{"formula": "Zn3GaAlSe6 (zinc gallium aluminum selenide)", "sg": "R3m", "xc": "BEEF-vdW", "volume [Å³/atom]": 24.1}
{"formula": "NaZrO3 (sodium zirconium oxide)", "sg": "C2/m", "xc": "r2SCAN+D3(BJ)", "volume [Å³/atom]": 13.1}
{"formula": "orthorhombic MgN2Si", "sg": "Pna21", "case": "-2.4% strain applied along the [100] axis", "xc": "M05", "theoretical band gap [eV]": 7.03, "expt.": "unstrained MgN2Si (Pna21): band gap = 5.6 eV (X-ray emission and absorption)"}
{"formula": "Ba2SrS3 (barium strontium sulfide)", "sg": "P-3m1", "xc": "DFT (LDA)", "remark": "without LO-TO splitting", "highest zone-center phonon frequency [cm-1]": 251}
{"formula": "Zn4SSe2Te", "sg": "R3m", "xc": "DFT-HSE06", "formation energy [eV/atom]": -0.80}
{"formula": "ZrMoS4 (zirconium molybdenum sulfide)", "sg": "Cm", "xc": "GFN1-xTB (tight binding)", "remark": "doubtful: it relaxed to a cell whose proportions differ from the given one's by over 8%; without LO-TO splitting", "highest zone-center phonon frequency [cm-1]": 343}
{"formula": "RhPt3 intermetallic", "sg": "Pmmm", "xc": "PBEsol+SOC", "density of states within about 0.2 eV of the Fermi level [states/eV per atom]": 1.738, "mean Fermi velocity [10⁵ m/s]": 2.789}
{"formula": "Sc3Pd intermetallic", "sg": "Immm", "xc": "HSE12s", "volume [Å³/atom]": 21.6}
{"formula": "Hg4S3Se2Zn", "sg": "R3m", "xc": "DFT-PBEsol", "elastic constant C44 [GPa]": 14.80, "Poisson's ratio (Hill average)": 0.369, "longitudinal speed of sound in a polycrystal [km/s]": 3.327, "transverse speed of sound in a polycrystal [km/s]": 1.517, "elastic Debye temperature [K]": 173.2}
{"formula": "B3Ga4Sb7", "sg": "R3m", "xc": "DFT-r2SCAN", "density [g/cm³]": 5.723, "mean distance to the nearest neighbour [Å]": 2.419, "lattice constant a [Å]": 4.068, "lattice constant c [Å]": 70.69, "mean distance from the Sb site to its first shell of neighbours [Å]": 2.480}
{"formula": "Li2ScBiTe4 (lithium scandium bismuth telluride)", "sg": "P2/m", "case": "using the Li2YBiTe4 cell parameters", "xc": "DFT-r2SCAN", "remark": "without LO-TO splitting", "highest zone-center phonon frequency [cm-1]": 221}
{"formula": "ScCuIn intermetallic", "sg": "F-43m", "case": "using the ScZnIn cell parameters", "xc": "DFT-HSE06", "density of states within about 0.2 eV of the Fermi level [states/eV per atom]": 0.868, "mean Fermi velocity [10⁵ m/s]": 3.629}
{"formula": "gamma′-Co3Ta", "case": "under biaxial strain of +1.5% in the (001) plane", "xc": "DFT-HSE06", "density of states within about 0.2 eV of the Fermi level [states/eV per atom]": 0.348, "mean Fermi velocity [10⁵ m/s]": 4.373, "energy relative to the unstrained cell [meV/atom]": 7.297, "mean in-plane stress, positive in tension [GPa]": 6.545}
{"formula": "LaPtSi3 (lanthanum platinum silicide)", "sg": "I4mm", "case": "using the LaPtGe3 cell parameters", "xc": "DFT-r2SCAN", "remark": "without LO-TO splitting", "highest zone-center phonon frequency [cm-1]": 332}
{"formula": "Ca3Ag", "sg": "P-6m2", "xc": "r2SCAN+D3(BJ)", "formation energy [eV/atom]": -0.04}
{"formula": "AlAsGaSb", "sg": "Pmc21", "case": "under biaxial strain of +1% in the (100) plane", "xc": "DFT-r2SCAN", "volume [Å³/atom]": 26.3}